DFT results

Task: estimate the derived from HSE06, and from the study of self-trapping (r2SCAN, with the carrier's self-interaction removed), with any spin-orbit correction result for TeSeO4 in No. 46.
Answer: calculated band gap (including any spin-orbit correction) minus the self-trapped hole level depth 2.63 eV

Q: What does r2SCAN+U give for KCa6V4O17 in No. 12 (remark: the magnetic order is undecided)?
A: The total magnetic moment per atom is 0.04 μ_B/atom.

Task: estimate the r2SCAN+rVV10 result for GeSi4H2Br in No. 12.
Answer: volume per atom 21.3 Å³ per atom

Q: What does G0W0 from r2SCAN give for PbTiSnO6 in No. 14?
A: The calculated E_g (G0W0) is 2.90 eV.